crystal & symmetry & method & result \\
\hline
CuV₆P & P3, No. 143 & r2SCAN meta-GGA & calculated density 6.629 g/cm3; avg. NN distance r_NN 2.367 Å; lattice parameter along the a axis 6.579 Å; lattice parameter c 8.024 Å; Cu–neighbour distance averaged over the 12 closest atoms 2.632 Å \\
ZnMgSiGeO₆ & Cm, No. 8 & HSE06 hybrid DFT & calculated density 5.464 g/cm3; avg. NN distance r_NN 1.870 Å; lattice parameter along the a axis 9.286 Å; unit cell dimension b 2.744 Å; lattice parameter c 6.836 Å; conventional unit cell angle β 91.80 ° \\